Formula	Symmetry	Theory	Formation energy [eV/atom]
orthorhombic CsFeScSe₃	Cmcm	r²SCAN+rVV10	-1.39
monoclinic TlIn(CO₃)₂	C2/c	r2SCAN meta-GGA	-1.49